DFT results

[GGA-PBEsol] GeSnS2Se2, nanosheet, both in-plane lattice constants changed by +1.2%: lowest optical-branch frequency at the BZ center (negative for an imaginary mode) = 75.09 cm⁻¹
[PET-MAD-S 1.6 (machine-learned potential)] BC8 silicon, +1.5% equibiaxial strain in (001): lowest optical-branch frequency at the BZ center (negative for an imaginary mode) = 175.4 cm⁻¹
[GGA-PBE] cubic perovskite cesium lead fluoride (remark: doubtful): lowest optical-branch frequency at the BZ center (negative for an imaginary mode) = 50.82 cm⁻¹
[MACE-MPA-0 (machine-learned potential)] CaAg2GeO4 (space group No. 121): lowest optical-branch frequency at the BZ center (negative for an imaginary mode) = 30.94 cm⁻¹
[GGA-PBEsol] Al4PAsSb2 (space group No. 8), +1% equibiaxial strain in (100): lowest optical-branch frequency at the BZ center (negative for an imaginary mode) = 55.11 cm⁻¹
[PET-MAD-S 1.6 (machine-learned potential)] In3GaN4 (space group Pm): lowest optical-branch frequency at the BZ center (negative for an imaginary mode) = 87.25 cm⁻¹
[PET-OMAD-S+D3(BJ) (machine-learned potential)] rutile TiO2 (space group P42/mnm): lowest optical-branch frequency at the BZ center (negative for an imaginary mode) = 54.81 cm⁻¹
[PET-MAD-S 1.6 (machine-learned potential)] CdHgZnTe3 (space group P3m1), -3.6% biaxial strain in the (0001) plane: lowest optical-branch frequency at the BZ center (negative for an imaginary mode) = 22.50 cm⁻¹
[PET-MAD-S 1.6 (machine-learned potential)] Ti3W2Al11 (space group P4mm): lowest optical-branch frequency at the BZ center (negative for an imaginary mode) = 67.88 cm⁻¹
[PET-OMat-S (machine-learned potential)] AgCu5Al2 (space group No. 166): lowest optical-branch frequency at the BZ center (negative for an imaginary mode) = 61.09 cm⁻¹
[GGA-PBE] WC-type niobium nitride: lowest optical-branch frequency at the BZ center (negative for an imaginary mode) = 503.5 cm⁻¹
[PET-MAD-S 1.6+D3(BJ) (machine-learned potential)] BiSbSe2Te (space group R3m): lowest optical-branch frequency at the BZ center (negative for an imaginary mode) = 49.03 cm⁻¹